Calculations on a (112)-oriented surface of LaIrGa$_2$Ge (#107) with DFT (r2SCAN) yield a ΔE$_{ads}$ of carbon calculated with this attempt's density functional of 2.90 eV.
Calculations on a (001)-oriented surface of Pt$_2$SnSb (#59) with DFT (r2SCAN) yield a ΔE$_{ads}$ of carbon calculated with this attempt's density functional of 4.35 eV, an energy of adsorption of CH$_3$ using the density functional chosen for this attempt of 0.81 eV and an adsorption energy of C relative to that of CH$_3$ with the functional used in the trial of 3.54 eV.